Calculations on an O vacancy with added 2 F near the interface of Al2O3 on cation-terminated In0.5Ga0.5As(001) (0.1 Å into the In0.5Ga0.5As from interface 1, the upper cation-terminated (001) face of In0.5Ga0.5As against Al2O3) with HISS (remark: one site in one model; shallow levels aren't counted; a nearby site is lower; a lower state of another sort isn't counted) yield a thermodynamically stable charge state for all Fermi levels in the In₀.₅Ga₀.₅As gap of 0.00 e.